Computed values

| Formula | Space group | Functional | Enthalpy of formation [eV/atom] |
|---|---|---|---|
| ordered Cu₂GeSTe₁.₅Se₀.₅ | P1 | PET-OMat-S (machine-learned potential) | -0.17 |